Calculated properties

Calculations on chromium on the gallium sublattice at a threading screw dislocation with b = [0001] in GaN (space group P6<sub>3</sub>mc, no. 186) (pure screw, b = [0001] along its own line, minimum-energy core found, single defect in a cell 10.4 Å long along the line) with dielectric-dependent r²SCAN hybrid on r²SCAN geometries (remark: the same calculation in r2SCAN missed its lab check in Si) yield a binding energy to the dislocation in charge state +1 (positive = attractive) of 1.12 eV.
With DFT-PBEsol, we obtain for Pt_Ir at the 1/2⟨110⟩ edge dislocation in Ir (space group Fm-3m, no. 225) (b = 1/2⟨110⟩, line direction ⟨112⟩, slip plane (111), defect spacing of 9.4 Å along the line) (remark: the same calculation in r2SCAN missed its lab check in other metals) a dislocation binding energy E<sub>b</sub> (E<sub>b</sub> > 0 means attraction) of 0.34 eV.
Calculations on Si substituting for C at the Si core of a pure-edge Lomer dislocation in SiC (space group F-43m, no. 216) (Burgers vector 1/2⟨110⟩, line along ⟨110⟩, glide plane (001), core structure: 5/7 ring, one defect per 12.3 Å of line) with HSE06 on r²SCAN geometries (remark: the same calculation in r2SCAN missed its lab check in Si; the crystal between the cell's cores is strongly sheared) yield a segregation energy to the dislocation with E<sub>F</sub> at VBM + 0.34 eV, sign chosen so that positive means attraction of 4.71 eV and a segregation energy to the dislocation with E<sub>F</sub> at VBM + 2.18 eV, sign chosen so that positive means attraction of 4.36 eV.
With RPBE on PBEsol geometries, we obtain for B interstitial at the 60° 1/2⟨110⟩ dislocation in Al (space group Fm-3m, no. 225) (b = 1/2⟨110⟩, line direction ⟨110⟩, slip plane (111), defect spacing of 8.5 Å along the line) (remark: the same calculation in r2SCAN missed its lab check) a dislocation binding energy E<sub>b</sub> (E<sub>b</sub> > 0 means attraction) of 0.49 eV.
Calculations on F interstitial at the 1/2⟨111⟩ edge dislocation in Mo (space group Im-3m, no. 229) (b = 1/2⟨111⟩, line direction ⟨112⟩, slip plane (110), defect spacing of 7.7 Å along the line) with DFT-PBEsol (remark: the same calculation in r2SCAN missed its lab check in other metals) yield a dislocation binding energy E<sub>b</sub> (E<sub>b</sub> > 0 means attraction) of 2.90 eV.
With dielectric-dependent r²SCAN hybrid on r²SCAN geometries, we obtain for H interstitial at the perfect 1/3⟨11-20⟩(0001) screw dislocation in AlN (space group P6<sub>3</sub>mc, no. 186) (Burgers vector 1/3⟨11-20⟩, line along ⟨11-20⟩, core structure: shuffle set, in the middle of a six-membered ring, one defect per 12.4 Å of line) (remark: the same calculation in r2SCAN missed its lab check in Si) a binding energy to the dislocation in charge state +1 (positive = attractive) of 1.25 eV.
With DFT (r2SCAN), we obtain for Cr interstitial at the 30° Shockley partial dislocation in Si (space group Fd-3m, no. 227) (Burgers vector 1/6⟨112⟩, line along ⟨110⟩, glide plane (111), core structure: glide set, with its core atoms paired along the line, one defect per 15.4 Å of line) (remark: this method missed its lab check) a binding energy to the dislocation in charge state +1 (positive = attractive) of 0.41 eV.
With dielectric-dependent r²SCAN hybrid on r²SCAN geometries, we obtain for Ge interstitial at the 90° Shockley partial dislocation in Ge (space group Fd-3m, no. 227) (Burgers vector 1/6⟨112⟩, line along ⟨110⟩, glide plane (111), core structure: glide set, with the double-period reconstruction, one defect per 16.1 Å of line) (remark: the same calculation in r2SCAN missed its lab check in Si; an electronic state is unsure) a binding energy to the dislocation in charge state 0 (positive = attractive) of 2.23 eV.
With r²SCAN on PBEsol geometries, we obtain for Os_Ru at the prismatic ⟨a⟩ edge dislocation in Ru (space group P6<sub>3</sub>/mmc, no. 194) (b = 1/3⟨11-20⟩, line direction [0001], slip plane (1-100), one defect per 8.5 Å of dislocation line) (remark: this method missed its lab check in other metals) a dislocation binding energy E<sub>b</sub> (E<sub>b</sub> > 0 means attraction) of 0.04 eV.
Calculations on substitutional W (Rh site) at the 1/2⟨110⟩ dislocation of 60° character in Rh (space group Fm-3m, no. 225) (b = 1/2⟨110⟩, line direction ⟨110⟩, slip plane (111), defect spacing of 8.0 Å along the line) with RPBE on PBEsol geometries (remark: the same calculation in r2SCAN missed its lab check in other metals) yield a dislocation binding energy E<sub>b</sub> (E<sub>b</sub> > 0 means attraction) of 0.24 eV.
With r²SCAN on PBEsol geometries, we obtain for substitutional Cu (W site) at the 1/2⟨111⟩ dislocation of screw character in W (space group Im-3m, no. 229) (slip vector 1/2⟨111⟩, line sense along ⟨111⟩, one defect per 8.2 Å of dislocation length) (remark: this method missed its lab check) a dislocation binding energy E<sub>b</sub> (E<sub>b</sub> > 0 means attraction) of 0.94 eV.
With RPBE on PBEsol geometries, we obtain for the copper vacancy at the edge dislocation with b = 1/2⟨110⟩ in Cu (space group Fm-3m, no. 225) (b = 1/2⟨110⟩, line direction ⟨112⟩, slip plane (111), defect spacing of 8.7 Å along the line) (remark: the same calculation in r2SCAN missed its lab check) a dislocation binding energy E<sub>b</sub> (E<sub>b</sub> > 0 means attraction) of 0.27 eV.
Calculations on Fe_Ga substitutional defect at a 30° Shockley partial with Ga core in GaAs (space group F-43m, no. 216) (Burgers vector 1/6⟨112⟩, line along ⟨110⟩, glide plane (111), core structure: glide set, with its core atoms paired along the line, one defect per 16.0 Å of line) with DFT (r2SCAN) (remark: this method missed its lab check in Si) yield a binding energy to the dislocation in charge state 0 (positive = attractive) of 0.17 eV.
Calculations on fluorine interstitial at an ⟨a⟩ edge dislocation with {10-10} glide plane in Ti (space group P6<sub>3</sub>/mmc, no. 194) (b = 1/3⟨11-20⟩, line direction [0001], slip plane (1-100), one defect per 9.2 Å of dislocation line) with DFT-PBEsol (remark: the same calculation in r2SCAN missed its lab check in other metals) yield a dislocation binding energy E<sub>b</sub> (E<sub>b</sub> > 0 means attraction) of 0.27 eV.
Calculations on interstitial B atom at a basal edge dislocation with b = 1/3⟨11-20⟩ in Co (space group P6<sub>3</sub>/mmc, no. 194) (b = 1/3⟨11-20⟩, line direction ⟨1-100⟩, slip plane (0001), one defect per 8.7 Å of dislocation line) with r²SCAN on RPBE geometries (remark: this method missed its lab check in other metals; this method wrongly puts fcc cobalt below hcp) yield a dislocation binding energy E<sub>b</sub> (E<sub>b</sub> > 0 means attraction) of 0.50 eV.
Calculations on substitutional Mn (Ta site) at the 1/2⟨111⟩ dislocation of screw character in Ta (space group Im-3m, no. 229) (slip vector 1/2⟨111⟩, line sense along ⟨111⟩, one defect per 8.5 Å of dislocation length) with RPBE on PBEsol geometries (remark: the same calculation in r2SCAN missed its lab check) yield a dislocation binding energy E<sub>b</sub> (E<sub>b</sub> > 0 means attraction) of 0.04 eV.